Formula  Symmetry  System  Method  Remark  ΔE relative to Pm-3m [meV atom⁻¹]
lead hafnium oxide PbHfO<sub>3</sub>  P4mm, tetragonal  -  PBE  -  -27.59
ilmenite-type NaNbO3  R-3  -  LDA  doubtful: it includes the strain energy of another functional's geometry  -17.72
lanthanum aluminum oxide LaAlO<sub>3</sub>  Imma, orthorhombic  -  r²SCAN  doubtful: it includes the strain energy of another functional's geometry  -1.86
cesium lead chloride CsPbCl<sub>3</sub>  Amm2, orthorhombic  -  PBE  doubtful: it includes the strain energy of another functional's geometry  -7.92
rhombohedral Sb  R-3m, rhombohedral  -  PET-OMat-S (machine-learned potential)  -  -56.66
cubic perovskite PbTiO<sub>3</sub>  -  started as Pmmm  LDA  doubtful: it includes the strain energy of another functional's geometry  0.04
cubic PbZrO<sub>3</sub>  Pm-3m, cubic  started as Pmmm  PBEsol  -  0.00
YAlO<sub>3</sub> perovskite  -  -  LAK  doubtful: it includes the strain energy of another functional's geometry  -114.0
RbF  P63/mmc  -  PBE  -  -68.63
orthorhombic perovskite KNbO<sub>3</sub>  -  -  optB88-vdW  -  -5.44
tetragonal BaTiO<sub>3</sub>  P4mm, tetragonal  -  PW91  doubtful: it includes the strain energy of another functional's geometry  -8.92
rubidium silver fluoride RbAgF<sub>3</sub>  Pm-3m, cubic  started as Cmmm  PBE+D3(BJ)  doubtful: it includes the strain energy of another functional's geometry  0.20
AgNbO3  P4/mbm  -  r²SCAN  -  -17.34
cubic SrTiO<sub>3</sub>  Pm-3m, cubic  started as Pmmm  LDA  -  0.06
cubic perovskite BaZrO<sub>3</sub>  -  started as P4mm  rigid-ion Morse (force field)  -  0.00
tin zirconium oxide SnZrO<sub>3</sub>  Pm-3m, cubic  started as Pmmm  SevenNet-l3i5 (machine-learned potential)  -  0.00
orthorhombic SrZrO<sub>3</sub>  Pnma, orthorhombic  -  PBE  -  -46.23
SrSnO3  Cmcm  -  r²SCAN  -  33.74
CsPbF3  Amm2  -  LDA  doubtful: it includes the strain energy of another functional's geometry  -9.57
cubic perovskite PbSnO<sub>3</sub>  -  started as Pmmm  MACE-MPA-0 (machine-learned potential)  -  0.00